| Formula | System | Functional | Remark | Result |
|---|---|---|---|---|
| amorphous Ga-Zn oxide (Ga:Zn = 1:2) | O atom (bonded to 2 Ga; to 2 Ga and 1 Zn without the defect; 2.27 Å from the defect) at an O vacancy (charge +2; the missing O was bonded to 1 Ga and 2 Zn; nearest metals Ga at 1.9 Å, Zn at 2.6 Å, Zn at 3.0 Å, Ga at 3.0 Å and Zn at 3.6 Å) | r²SCAN | not checked against measurements; a learned potential made the glass; without the cell's charged background, about 0.2 eV higher per unit of positive charge; with the core hole its sign may differ | ΔE_B(O 1s, initial state) with respect to the pristine-film O average -0.89 eV; defect-induced initial-state shift in the O 1s binding energy of the same atom -0.50 eV |
| a-In–Ga–Zn–O with cation ratio In:Ga:Zn = 2:3:1 | O atom (bonded to 1 In and 2 Ga; 3.67 Å from the defect) at an O vacancy (charge +2; the missing O was bonded to 1 In and 2 Ga; nearest metals Ga at 2.2 Å, In at 2.2 Å, Ga at 2.8 Å, Zn at 3.0 Å and In at 3.1 Å) | r²SCAN | not checked against measurements; a learned potential made the glass; without the cell's charged background, about 0.2 eV higher per unit of positive charge; with the core hole its sign may differ | ΔE_B(O 1s, initial state) with respect to the pristine-film O average 0.44 eV; defect-induced initial-state shift in the O 1s binding energy of the same atom -0.18 eV |
| a-In–Ga–Zn–O with cation ratio In:Ga:Zn = 3:1:2 | O atom (bonded to 1 In and 2 Ga; 2.64 Å from the defect) at an O vacancy holding one H (charge -1; as H on metal; the missing O was bonded to 1 In, 1 Ga and 2 Zn; nearest metals Ga at 2.0 Å, Zn at 2.1 Å, Zn at 2.1 Å, In at 2.5 Å and Ga at 3.3 Å) | r²SCAN | not checked against measurements; a learned potential made the glass; it may ionize in a larger cell; metals trap two of the electrons, and in HSE06 such forms are almost never as stable as charge +1; without the cell's charged background, about 0.2 eV higher per unit of positive charge; with the core hole its sign may differ | ΔE_B(O 1s, initial state) with respect to the pristine-film O average -0.04 eV; defect-induced initial-state shift in the O 1s binding energy of the same atom -0.14 eV |
| a-In–Ga–Zn–O with cation ratio In:Ga:Zn = 1:4:1 | O atom (neighbours Ga at 1.87 Å (which has 4 O), Ga at 1.89 Å (5 O), Ga at 2.14 Å (6 O)), no defects, quench #6 | r²SCAN | not checked against measurements; a learned potential made the glass | ΔE_B(O 1s, initial state) with respect to the pristine-film O average -0.35 eV |